Si substituting for Ru at the Σ3 (112)[1-10] symmetric tilt grain boundary in CsCl-type RuAl, substituting on the most open Ru site, one solute atom per 0.87 nm²
functional: DFT (r2SCAN)
remark: not checked against measurements; the host has moments that may be an artifact
segregation energy from a substitutional site in bulk RuAl (negative if bound): -0.24 eV

S replacing Ru at the coincidence heterointerface of RuAl(110) and the Ti-terminated (111) face of TiN, one impurity atom per 1.64 nm², near-coincidence match of 13:21 surface cells, in-plane rotation 11.3°, misfit accommodated by straining TiN 1.7% and -1.2%
functional: DFT (r2SCAN)
remark: not checked against measurements; an idealized interface, with no sites tried inside the TiN
segregation energy from a substitutional site in bulk RuAl (negative if bound) (most stable site): -1.36 eV